DFT-LDA run on ordered SnSTe0.75Se0.25, 2D sheet (remark: doubtful: it includes the strain energy of another functional's geometry) finished: E_mix (reference: SnSSe and SnSTe sheets of the same type) = 4.053 meV per atom